{"formula": "SnBS3", "sg": "P2_1/c, No. 14", "case": "holes", "xc": "r2SCAN + SOC", "thermoelectric power (TEP) at 900 K with doping of 1e+18 per cubic centimetre [μV K⁻¹]": 786, "thermoelectric power (TEP) at 900 K with doping of 1e+19 per cubic centimetre [μV K⁻¹]": 588, "thermoelectric power (TEP) at 900 K with doping of 1e+20 per cubic centimetre [μV K⁻¹]": 390, "thermoelectric power (TEP) at 900 K with doping of 1e+21 per cubic centimetre [μV K⁻¹]": 195}
{"formula": "Tl2HgSnTe4", "sg": "I-42m, No. 121", "case": "electrons", "xc": "HSE06 + SOC", "thermoelectric power (TEP) at 900 K with doping of 1e+18 per cubic centimetre [μV K⁻¹]": -206, "thermoelectric power (TEP) at 900 K with doping of 1e+19 per cubic centimetre [μV K⁻¹]": -300, "thermoelectric power (TEP) at 900 K with doping of 1e+20 per cubic centimetre [μV K⁻¹]": -183, "thermoelectric power (TEP) at 900 K with doping of 1e+21 per cubic centimetre [μV K⁻¹]": -81}
{"formula": "SrLaAl3O7", "sg": "Cmm2, No. 35", "case": "holes", "xc": "r2SCAN + SOC", "remark": "The holes are so heavy that they may hop rather than move in bands, which the calculation assumes", "thermoelectric power (TEP) at 900 K with doping of 1e+18 per cubic centimetre [μV K⁻¹]": 839, "thermoelectric power (TEP) at 900 K with doping of 1e+19 per cubic centimetre [μV K⁻¹]": 641, "thermoelectric power (TEP) at 900 K with doping of 1e+20 per cubic centimetre [μV K⁻¹]": 443, "thermoelectric power (TEP) at 900 K with doping of 1e+21 per cubic centimetre [μV K⁻¹]": 245}
{"formula": "Sr4GaTaO8", "sg": "Cmmm, No. 65", "case": "holes", "xc": "r2SCAN + SOC", "thermoelectric power (TEP) at 900 K with doping of 1e+18 per cubic centimetre [μV K⁻¹]": 786, "thermoelectric power (TEP) at 900 K with doping of 1e+19 per cubic centimetre [μV K⁻¹]": 588, "thermoelectric power (TEP) at 900 K with doping of 1e+20 per cubic centimetre [μV K⁻¹]": 390, "thermoelectric power (TEP) at 900 K with doping of 1e+21 per cubic centimetre [μV K⁻¹]": 198}